Calculated properties

According to HSE06 on r2SCAN geometries, the 36 Ga atoms in amorphous In-Ga-Zn-O (In:Ga:Zn = 2:3:1) (pristine, quenched model 5) (remark: such values missed their lab check; a learned potential made the glass) has an average magnitude of the ⁷¹Ga quadrupole coupling constant C_Q over all Ga atoms of 15.3 MHz, an average absolute ⁷¹Ga NQCC (C_Q) across the 23 sites bonded to 4 O atoms of 15.1 MHz and an average absolute ⁷¹Ga NQCC (C_Q) across the 13 sites bonded to 5 O atoms of 15.6 MHz.
According to r2SCAN, the 24 Ga atoms in a-InGaZnO₄ obtained at a quenching rate of 3 K ps⁻¹ (pristine, quenched model 6) (remark: such values missed their lab check; a learned potential made the glass) has an average magnitude of the ⁷¹Ga quadrupole coupling constant C_Q over all Ga atoms of 15.8 MHz, an average absolute ⁷¹Ga NQCC (C_Q) across the 18 sites bonded to 4 O atoms of 16.4 MHz and an average absolute ⁷¹Ga NQCC (C_Q) across the 5 sites bonded to 5 O atoms of 14.1 MHz.
According to HSE06 on r2SCAN geometries, the 24 Ga atoms in a-InGaO (In:Ga = 2:1) (pristine, quenched model 5) (remark: such values missed their lab check; a learned potential made the glass) has an average magnitude of the ⁷¹Ga quadrupole coupling constant C_Q over all Ga atoms of 18.8 MHz, an average absolute ⁷¹Ga NQCC (C_Q) across the 10 sites bonded to 4 O atoms of 20.8 MHz and an average absolute ⁷¹Ga NQCC (C_Q) across the 13 sites bonded to 5 O atoms of 17.6 MHz.
At the HSE06 on r2SCAN geometries level, the 14 Ga atoms in amorphous In-Ga-Zn-O (In:Ga:Zn = 2:1:2) (pristine, quenched model 6) (remark: such values missed their lab check; a learned potential made the glass) shows an average magnitude of the ⁷¹Ga quadrupole coupling constant C_Q over all Ga atoms of 19.1 MHz, an average absolute ⁷¹Ga NQCC (C_Q) across the 9 sites bonded to 4 O atoms of 17.2 MHz and an average absolute ⁷¹Ga NQCC (C_Q) across the 5 sites bonded to 5 O atoms of 22.7 MHz.